BiIrLaO6 (space group Pc) was studied in r²SCAN, where its mean atomic volume equals 14.3 Å3/atom. Li2Cu2HfS4 (space group P-42m) was studied in PBE, where its mean atomic volume equals 20.7 Å3/atom.